Relaxed structures from a DFT study of Na on Zn's site at the threading screw (c-type) dislocation in ZnO (P63mc)

They can include metastable forms and reference structures, such as a clean host or a free molecule. Learned potentials proposed many of the starting structures, and made any amorphous part.

The defect in the dipole's cell (NaO336Zn335, charge -1), relaxed in r2SCAN:
672
Lattice="17.7143 -19.567 2.6031 20.9673 19.567 -2.603 0 0 10.4225" pbc="T T T"
O 27.648 12.122 -1.469
O 18.05 12.106 -1.397
O 16.465 14.875 -1.415
O 21.23 12.132 -1.256
O 24.443 12.133 -1.28
O 19.615 14.967 -1.165
Zn 14.759 10.24 -1.054
O 22.834 14.955 -1.094
Zn 27.701 10.236 -0.894
Zn 16.379 13.005 -0.869
Zn 26.091 7.436 -0.758
Zn 16.397 7.481 -0.837
Zn 18.004 10.246 -0.783
O 21.214 17.772 -0.843
Zn 19.613 7.444 -0.65
Zn 24.464 10.249 -0.699
Zn 21.226 10.254 -0.663
Zn 26.086 13.042 -0.687
Zn 17.995 4.655 -0.556
Zn 22.854 7.448 -0.624
Zn 19.599 13.069 -0.646
Zn 22.838 13.051 -0.585
Zn 17.953 15.876 -0.577
Zn 24.497 4.641 -0.517
Zn 21.239 4.657 -0.457
Zn 21.207 15.848 -0.407
Zn 19.634 1.882 -0.209
Zn 22.885 1.877 -0.2
O 5.122 4.648 -0.092
O 32.279 1.9 -0.014
Zn 17.947 -0.89 0.127
Zn 24.455 -0.888 0.145
Zn 1.855 0.9 0.1
Zn 5.102 0.889 0.112
Zn 37.274 0.896 0.12
O 8.3 4.767 0.108
Zn 14.604 -0.886 0.214
Zn 8.304 0.844 0.215
Zn 33.925 0.896 0.186
O 9.764 2.12 0.198
O 34.033 4.667 0.228
O 29.067 -2.172 0.324
Zn 27.66 -0.837 0.279
O 9.99 7.449 0.44
Zn 16.35 -3.661 0.546
Zn 6.72 3.661 0.521
O 11.456 -4.642 0.643
Zn 26.077 -3.658 0.566
O 11.645 4.638 0.628
O 11.596 10.248 0.581
O 30.985 -4.672 0.68
O 30.8 4.646 0.702
Zn 30.869 -1.471 0.79
Zn 11.537 1.538 0.779
O 13.214 7.458 0.806
Zn 14.758 -6.494 0.863
Zn 13.133 -3.587 0.885
Zn 32.48 3.579 0.919
Zn 9.824 3.917 0.949
Zn 8.277 6.573 0.878
O 29.241 7.447 0.932
O 14.813 10.263 0.927
Zn 27.609 -6.586 0.96
Zn 29.173 -3.958 1.03
O 8.277 -4.615 1.113
O 32.8 -1.969 1.076
O 13.444 1.991 1.109
O 16.428 7.465 1.142
O 27.632 10.244 1.084
O 16.409 13.097 1.109
O 9.953 -1.716 1.223
O 27.627 4.613 1.183
O 14.835 4.692 1.162
Zn 11.539 6.521 1.239
O 26.032 7.439 1.219
O 18.023 10.278 1.195
Zn 11.565 -6.499 1.266
Zn 30.878 -6.528 1.33
O 29.314 1.688 1.291
O 19.615 7.439 1.329
O 21.221 10.274 1.316
O 24.43 10.273 1.28
O 19.615 13.11 1.334
O 26.037 13.09 1.295
Zn 9.951 -9.328 1.401
O 5.094 -4.615 1.421
O 17.997 4.609 1.424
Zn 30.918 6.477 1.359
O 22.827 7.446 1.357
Zn 13.141 9.336 1.4
O 22.824 13.09 1.394
O 17.997 15.941 1.406
Zn 9.97 -3.694 1.532
O 21.218 4.619 1.524
O 24.441 4.619 1.467
Zn 8.347 -6.515 1.636
O 6.705 -1.813 1.6
O 26.054 1.814 1.646
Zn 29.325 3.66 1.568
Zn 29.303 9.305 1.555
Zn 14.746 12.136 1.55
O 21.213 15.901 1.572
Zn 32.493 -3.78 1.662
O 35.698 -1.752 1.665
O 16.357 1.769 1.69
Zn 13.148 3.825 1.681
Zn 27.7 6.499 1.725
Zn 14.757 6.586 1.676
Zn 16.371 9.349 1.718
O 3.487 -1.807 1.751
O 19.596 1.806 1.773
O 22.838 1.811 1.783
Zn 26.064 9.307 1.821
Zn 17.973 12.146 1.839
Zn 27.662 12.078 1.769
Zn 16.328 14.958 1.788
Zn 17.977 6.52 1.924
Zn 19.597 9.326 1.906
Zn 22.832 9.328 1.945
Zn 6.751 -3.744 2.024
Zn 16.339 3.723 2.02
Zn 21.219 6.526 2.029
Zn 24.459 6.522 1.972
Zn 21.2 12.134 1.974
Zn 24.446 12.124 1.95
O 17.93 -0.992 2.111
O 21.204 -0.979 2.101
O 24.466 -0.983 2.134
O 1.862 0.985 2.083
O 5.127 0.983 2.1
O 37.27 1.008 2.106
Zn 26.1 3.741 2.078
Zn 19.557 14.947 2.067
Zn 22.816 14.917 2.136
Zn 3.494 -3.733 2.183
O 14.567 -1.048 2.248
O 8.351 1.009 2.216
O 33.903 1.09 2.232
Zn 19.592 3.735 2.202
Zn 22.844 3.735 2.215
O 27.693 -1.005 2.283
Zn 8.254 -0.928 2.3
Zn 33.971 -0.923 2.27
Zn 11.057 -0.647 2.284
Zn 27.626 0.938 2.334
Zn 14.637 0.959 2.313
O 19.583 -14.915 2.448
O 19.58 -3.751 2.39
O 22.834 -3.751 2.41
Zn 30.418 0.631 2.372
Zn 21.18 17.701 2.387
O 16.316 -14.912 2.531
O 16.326 -3.752 2.525
Zn 5.109 -0.959 2.456
Zn 1.864 -0.946 2.493
Zn 37.291 -0.935 2.471
Zn 17.969 0.948 2.481
Zn 21.221 0.952 2.512
Zn 24.471 0.959 2.494
O 6.749 3.752 2.512
O 17.961 -12.13 2.644
O 21.208 -12.121 2.618
O 17.967 -6.526 2.632
O 21.206 -6.527 2.577
O 26.087 -3.757 2.558
O 24.422 -12.087 2.742
O 19.587 -9.324 2.658
O 22.819 -9.31 2.692
O 24.455 -6.536 2.675
O 11.542 1.115 2.721
O 14.719 -12.108 2.829
O 16.353 -9.334 2.774
O 14.726 -6.57 2.839
Zn 19.575 -1.827 2.823
Zn 22.832 -1.824 2.842
O 30.913 -1.142 2.763
Zn 3.486 1.825 2.816
O 26.07 -9.344 2.881
O 27.676 -6.573 2.936
O 13.081 -3.796 2.873
Zn 16.299 -1.806 2.878
Zn 6.71 1.821 2.933
Zn 35.631 1.814 2.88
O 9.949 3.844 2.901
O 32.424 3.815 2.908
O 8.347 6.561 2.855
Zn 17.959 -15.885 3.014
Zn 21.197 -15.892 3.006
O 13.1 -9.317 3.036
O 29.29 -3.868 2.98
Zn 26.058 -1.821 2.971
O 9.989 9.309 3.037
O 11.465 -12.113 3.138
Zn 17.979 -4.62 3.144
Zn 21.205 -4.622 3.085
Zn 5.094 4.628 3.128
Zn 14.726 -15.906 3.173
Zn 19.59 -13.088 3.196
Zn 22.805 -13.089 3.249
Zn 19.597 -7.443 3.248
O 11.491 -6.506 3.247
Zn 24.434 -4.625 3.167
Zn 9.815 1.914 3.242
O 11.601 6.489 3.222
Zn 16.362 -13.092 3.295
Zn 17.991 -10.278 3.318
Zn 21.201 -10.265 3.283
Zn 22.809 -7.428 3.277
O 30.931 -6.513 3.311
Zn 14.778 -4.673 3.342
Zn 29.187 -1.924 3.291
O 30.845 6.506 3.343
Zn 24.397 -10.238 3.407
O 9.882 -9.31 3.38
Zn 16.395 -7.46 3.371
Zn 13.196 -1.934 3.435
Zn 8.25 4.676 3.414
Zn 34.122 4.669 3.389
O 13.207 9.285 3.38
Zn 13.142 -13.075 3.541
Zn 14.768 -10.26 3.503
Zn 26.009 -7.463 3.462
Zn 27.585 -4.677 3.476
O 9.766 -3.838 3.502
Zn 32.541 1.943 3.457
O 29.12 3.82 3.55
O 29.245 9.314 3.536
O 14.82 12.1 3.527
O 8.249 -6.548 3.616
O 32.504 -3.616 3.641
O 13.142 3.582 3.649
Zn 27.642 -10.244 3.662
Zn 13.166 -7.453 3.667
O 14.79 6.455 3.65
O 27.608 6.545 3.706
Zn 9.925 7.443 3.658
O 16.413 9.283 3.695
O 27.628 12.11 3.748
Zn 11.551 -10.271 3.812
Zn 29.252 -7.433 3.764
Zn 11.545 -4.623 3.84
O 26.02 9.324 3.8
Zn 11.542 10.256 3.816
O 18.028 12.109 3.814
O 16.449 14.917 3.759
Zn 30.837 -4.636 3.932
Zn 11.475 4.636 3.881
Zn 30.893 4.604 3.907
O 18.004 6.464 3.902
O 19.622 9.292 3.883
O 22.825 9.31 3.924
O 24.434 12.147 3.93
Zn 9.949 -7.459 4.032
O 6.676 -3.65 4.014
O 11.346 -1.381 3.995
O 16.375 3.646 3.998
O 21.217 6.484 4.007
O 24.421 6.484 3.954
O 21.222 12.132 3.955
O 19.607 14.96 4.049
O 30.713 1.356 4.095
O 26.022 3.655 4.067
Zn 13.124 7.439 4.054
Zn 29.308 7.439 4.146
O 22.831 14.961 4.117
O 3.462 -3.674 4.163
O 19.594 3.678 4.18
O 22.811 3.679 4.194
Zn 14.751 10.245 4.158
O 8.177 -0.797 4.28
O 34.033 -0.773 4.267
O 14.617 0.841 4.313
O 27.501 0.791 4.319
Zn 27.686 10.227 4.326
Zn 16.363 13.05 4.324
Zn 8.269 -4.766 4.394
Zn 9.555 -2.146 4.375
Zn 32.274 -1.762 4.388
O 5.056 -0.88 4.436
O 37.294 -0.873 4.448
Zn 12.776 1.725 4.368
Zn 28.915 2.112 4.418
Zn 14.69 4.61 4.354
Zn 16.352 7.434 4.37
Zn 17.979 10.243 4.422
O 21.204 17.771 4.369
O 1.848 -0.888 4.472
O 17.94 0.892 4.458
O 21.187 0.896 4.491
O 24.397 0.882 4.474
Zn 27.637 4.741 4.458
Zn 26.05 7.473 4.458
Zn 21.209 10.255 4.548
Zn 24.445 10.266 4.513
Zn 26.077 13.055 4.526
Zn 5.094 -4.655 4.647
Zn 19.587 7.443 4.557
Zn 22.83 7.455 4.59
Zn 19.585 13.06 4.563
Zn 22.827 13.057 4.627
Zn 17.943 15.861 4.646
Zn 17.943 4.642 4.657
Zn 24.447 4.656 4.694
O 19.598 -1.871 4.805
O 22.853 -1.876 4.824
Zn 35.596 -1.83 4.842
O 3.526 1.875 4.797
Zn 16.247 1.857 4.82
Zn 21.203 4.66 4.754
Zn 21.199 15.848 4.802
Zn 6.669 -1.875 4.921
O 16.353 -1.872 4.867
O 6.819 1.859 4.918
O 35.721 1.908 4.865
O 17.959 -15.802 4.994
O 21.212 -15.816 4.986
Zn 3.458 -1.879 4.989
O 26.121 -1.878 4.959
Zn 19.559 1.879 4.994
Zn 22.806 1.884 5.017
Zn 26.019 1.878 4.975
O 17.97 -4.644 5.124
O 21.223 -4.647 5.066
O 5.155 4.641 5.111
O 14.705 -15.795 5.151
O 19.598 -13.034 5.174
O 22.834 -13.033 5.23
O 19.6 -7.44 5.228
O 24.484 -4.653 5.152
O 29.406 -1.898 5.238
O 10.146 1.878 5.173
O 16.349 -13.027 5.274
O 17.988 -10.253 5.296
O 21.219 -10.236 5.263
O 16.385 -7.478 5.349
O 22.845 -7.433 5.257
O 14.792 -4.767 5.322
Zn 17.984 -0.886 5.333
Zn 21.226 -0.894 5.33
Zn 1.887 0.902 5.312
Zn 5.147 0.89 5.329
Zn 37.331 0.9 5.33
Zn 17.942 -17.731 5.419
O 24.45 -10.231 5.383
O 26.083 -7.462 5.439
O 27.722 -4.676 5.447
O 13.325 -2.12 5.411
Zn 24.473 -0.885 5.368
Zn 14.783 -0.842 5.429
Zn 8.491 0.883 5.419
Zn 34.141 0.884 5.434
O 32.713 2.199 5.407
O 8.409 4.646 5.384
O 34.154 4.81 5.367
O 13.111 -12.985 5.516
O 14.735 -10.222 5.481
Zn 27.771 -0.881 5.459
Zn 19.606 -3.673 5.623
Zn 22.843 -3.679 5.638
O 10.005 7.44 5.638
Zn 19.586 -14.941 5.679
O 13.101 -7.45 5.651
O 29.335 -7.468 5.744
Zn 16.369 -3.661 5.737
Zn 16.356 -14.943 5.77
Zn 21.203 -12.119 5.85
O 11.494 -10.251 5.793
Zn 21.216 -6.476 5.811
O 11.446 -4.638 5.839
Zn 26.069 -3.666 5.806
Zn 6.742 3.659 5.752
O 11.598 10.241 5.795
Zn 17.992 -12.137 5.877
Zn 19.603 -9.299 5.89
Zn 22.812 -9.285 5.93
Zn 17.999 -6.477 5.858
Zn 24.443 -6.475 5.912
O 30.962 -4.661 5.904
O 11.635 4.638 5.854
O 30.789 4.643 5.908
Zn 14.781 -12.112 6.048
Zn 24.397 -12.101 5.989
Zn 16.405 -9.331 6.007
O 9.877 -7.455 6.016
Zn 11.551 -1.541 5.99
O 13.203 7.438 6.03
Zn 26.038 -9.312 6.113
Zn 14.813 -6.575 6.089
Zn 29.276 -3.615 6.143
Zn 30.94 1.695 6.094
Zn 9.959 3.583 6.094
Zn 8.332 6.491 6.073
O 29.232 7.479 6.129
O 14.811 10.25 6.136
Zn 27.661 -6.506 6.155
Zn 13.266 -3.918 6.162
Zn 32.64 3.956 6.232
Zn 13.163 -9.327 6.265
O 9.645 -1.99 6.318
O 28.935 2.023 6.347
O 14.812 4.61 6.327
O 16.411 7.437 6.347
O 27.645 10.289 6.305
O 16.441 13.042 6.304
Zn 11.556 -12.136 6.379
Zn 11.553 -6.521 6.449
O 8.254 -4.69 6.369
O 32.554 -1.801 6.365
O 13.136 1.713 6.439
O 27.594 4.716 6.432
O 26.014 7.484 6.435
O 18.027 10.247 6.4
Zn 11.525 6.494 6.477
Zn 30.901 6.511 6.549
O 19.618 7.432 6.537
O 21.227 10.27 6.528
O 24.429 10.29 6.492
O 19.629 13.096 6.544
O 26.054 13.108 6.506
Zn 9.952 -9.333 6.608
Zn 30.86 -6.496 6.56
O 5.09 -4.602 6.628
O 17.996 4.615 6.64
O 22.829 7.447 6.569
Zn 13.143 9.319 6.609
O 22.836 13.095 6.606
O 18.028 15.929 6.635
Zn 13.119 3.691 6.745
O 21.223 4.618 6.735
O 24.441 4.618 6.674
Zn 14.755 12.127 6.743
Zn 32.472 -3.687 6.768
O 35.685 -1.782 6.83
O 16.384 1.812 6.818
Zn 14.744 6.511 6.848
Zn 29.31 9.334 6.771
O 21.239 15.899 6.781
Zn 8.334 -6.583 6.884
Zn 9.941 -3.825 6.89
O 6.73 -1.766 6.895
O 26.069 1.774 6.947
Zn 16.366 9.324 6.918
O 3.487 -1.8 6.972
Na 30.683 -0.838 6.978
O 19.601 1.811 6.977
O 22.84 1.807 6.999
Zn 29.273 3.823 6.973
Zn 27.684 6.59 6.974
Zn 26.071 9.352 7.041
Zn 17.999 12.107 7.048
Zn 16.403 14.871 7.03
Zn 17.975 6.526 7.132
Zn 19.607 9.316 7.117
Zn 6.748 -3.721 7.225
Zn 16.338 3.744 7.241
Zn 21.223 6.524 7.241
Zn 24.463 6.522 7.185
Zn 22.841 9.329 7.156
Zn 21.218 12.13 7.187
Zn 24.464 12.141 7.162
O 17.965 -0.981 7.322
O 21.232 -0.978 7.314
O 1.888 0.985 7.295
O 5.161 0.995 7.313
O 37.313 0.999 7.315
Zn 26.103 3.724 7.278
Zn 19.594 14.932 7.276
Zn 22.844 14.922 7.347
O 17.985 -17.678 7.399
Zn 3.491 -3.727 7.401
O 14.739 -1.01 7.431
O 24.507 -0.994 7.353
Zn 33.989 -0.937 7.431
O 34.096 1.024 7.414
Zn 19.595 3.738 7.407
Zn 22.85 3.733 7.432
Zn 8.448 -0.958 7.519
O 27.884 -1.039 7.506
Zn 12.031 0.642 7.497
Zn 14.834 0.927 7.516
O 8.525 1.049 7.453
O 22.852 -3.756 7.618
O 19.6 -3.746 7.604
Zn 27.811 0.972 7.584
Zn 21.225 17.7 7.595
O 16.354 -14.899 7.749
O 19.608 -14.913 7.659
O 16.344 -3.75 7.728
Zn 1.855 -0.946 7.705
Zn 5.114 -0.946 7.682
Zn 37.263 -0.945 7.671
Zn 24.469 0.947 7.724
Zn 17.977 0.961 7.678
Zn 21.221 0.953 7.725
O 6.765 3.751 7.731
O 21.228 -12.126 7.83
O 17.981 -6.525 7.839
O 21.219 -6.531 7.789
O 26.104 -3.749 7.784
O 17.983 -12.122 7.856
O 19.601 -9.325 7.869
O 22.838 -9.323 7.907
O 24.464 -6.531 7.891
O 11.547 -1.12 7.935
O 30.858 1.229 7.948
O 14.764 -12.056 8.026
O 24.465 -12.13 7.964
O 16.374 -9.317 7.985
Zn 19.605 -1.822 8.04
Zn 22.864 -1.83 8.049
Zn 3.513 1.83 8.023
O 8.362 6.565 8.048
O 26.078 -9.349 8.089
O 14.747 -6.558 8.066
O 27.695 -6.579 8.129
O 13.142 -3.844 8.114
O 29.336 -3.792 8.137
Zn 26.157 -1.795 8.127
Zn 6.791 1.804 8.083
O 10.01 3.792 8.083
Zn 17.984 -15.884 8.228
Zn 21.221 -15.89 8.216
O 13.106 -9.304 8.246
Zn 16.379 -1.82 8.151
Zn 35.708 1.815 8.152
O 32.512 3.847 8.17
O 9.983 9.305 8.249
Zn 18 -4.622 8.345
Zn 21.224 -4.625 8.297
Zn 14.751 -15.893 8.366
Zn 19.606 -13.087 8.409
O 11.479 -12.096 8.364
O 11.49 -6.487 8.432
Zn 24.454 -4.618 8.393
Zn 5.111 4.618 8.35
Zn 16.379 -13.079 8.502
Zn 22.823 -13.097 8.464
Zn 18.004 -10.274 8.533
Zn 21.214 -10.268 8.495
Zn 19.609 -7.444 8.46
Zn 22.824 -7.437 8.488
O 30.925 -6.513 8.541
Zn 13.274 -1.915 8.458
Zn 32.589 1.843 8.452
O 11.599 6.499 8.458
O 30.848 6.49 8.53
Zn 24.42 -10.267 8.611
O 9.885 -9.28 8.59
Zn 16.416 -7.453 8.598
Zn 14.84 -4.675 8.627
Zn 27.648 -4.672 8.615
Zn 9.893 1.93 8.645
Zn 8.312 4.667 8.551
O 13.21 9.298 8.589
Zn 14.787 -10.221 8.72
Zn 26.027 -7.462 8.66
O 13.325 3.834 8.716
Zn 34.197 4.668 8.68
O 29.251 9.296 8.749
O 14.836 12.09 8.725
Zn 13.202 -12.976 8.776
O 32.623 -3.782 8.755
Zn 29.23 -1.956 8.8
O 14.843 6.542 8.829
Zn 27.645 -10.26 8.87
Zn 13.167 -7.438 8.868
O 8.301 -6.454 8.859
O 9.947 -3.584 8.859
O 29.28 3.605 8.931
O 27.652 6.473 8.948
Zn 9.922 7.441 8.879
O 16.435 9.313 8.898
Zn 11.552 -10.245 9.026
Zn 29.252 -7.442 8.983
O 26.042 9.301 9.017
Zn 11.538 10.244 9.025
Zn 11.615 -4.636 9.093
Zn 30.881 -4.612 9.104
Zn 11.545 4.616 9.052
Zn 30.975 4.602 9.146
O 18.025 6.475 9.114
O 19.638 9.29 9.096
O 22.838 9.304 9.135
O 6.715 -3.643 9.203
O 11.745 1.378 9.208
O 16.416 3.649 9.231
O 21.237 6.481 9.219
O 24.443 6.473 9.164
Zn 13.141 7.448 9.246
Zn 9.968 -7.435 9.266
O 30.967 -1.197 9.264
O 26.061 3.651 9.257
O 3.493 -3.672 9.379
O 34.218 -0.759 9.447
O 19.631 3.676 9.387
O 22.847 3.677 9.409
Zn 29.329 7.422 9.377
Zn 32.709 -1.977 9.49
O 8.468 -0.839 9.519
O 14.916 0.794 9.496
Zn 6.737 -7.427 9.579
Zn 8.396 -4.608 9.563
Zn 10.304 -1.726 9.575
O 27.829 0.84 9.583
Zn 29.756 1.665 9.553
Zn 13.536 2.141 9.589
Zn 27.75 4.61 9.633
Zn 14.82 4.761 9.609
O 1.893 -0.89 9.684
O 5.146 -0.889 9.659
O 37.352 -0.869 9.651
O 18.038 0.881 9.658
O 21.252 0.895 9.704
O 24.501 0.892 9.7
Zn 5.142 -4.634 9.86
Zn 6.836 -1.854 10.025
O 19.573 -1.87 10.021
O 22.836 -1.876 10.031
O 3.49 1.875 10.005
O 16.278 -1.86 10.135
O 26.085 -1.874 10.117
Zn 35.69 -1.84 10.103
O 6.736 1.874 10.072
Zn 16.422 1.874 10.14
Zn 26.208 1.854 10.069
O 35.616 1.878 10.14
O 17.977 -15.806 10.209
O 21.225 -15.812 10.195
Zn 3.52 -1.871 10.19
O 17.942 -4.637 10.329
O 21.208 -4.645 10.277
O 14.731 -15.803 10.355
O 19.596 -13.028 10.387
O 22.832 -13.043 10.442
O 19.583 -7.434 10.44
O 24.469 -4.651 10.373
O 12.953 -1.881 10.389
O 16.352 -13.02 10.483
O 17.972 -10.235 10.511
O 21.21 -10.236 10.474
O 22.83 -7.435 10.466
Zn 21.21 -0.897 10.54
Zn 17.972 -17.735 10.636
O 24.435 -10.247 10.587
O 26.044 -7.503 10.638
O 16.343 -7.434 10.574
O 27.636 -4.796 10.594
O 14.684 -4.648 10.597
O 13.133 -12.994 10.75
O 14.731 -10.214 10.697
O 13.086 -7.443 10.849
Zn 19.589 -3.674 10.832
Zn 19.601 -14.936 10.89
Zn 22.83 -3.676 10.851
Zn 16.376 -14.935 10.969
O 11.493 -10.25 11.004
O 29.324 -7.473 10.967
Zn 21.205 -6.475 11.02
Zn 17.993 -12.123 11.087
Zn 21.206 -12.119 11.061
Zn 19.598 -9.294 11.101
Zn 22.808 -9.288 11.136
Zn 17.985 -6.468 11.076
Zn 24.432 -6.478 11.115
Zn 24.404 -12.119 11.186
Zn 16.39 -9.296 11.221
O 9.888 -7.447 11.242
Zn 14.797 -12.098 11.275
Zn 26.018 -9.343 11.324
Zn 13.158 -9.311 11.478
Zn 11.555 -12.14 11.579
O 17.942 -17.685 12.619
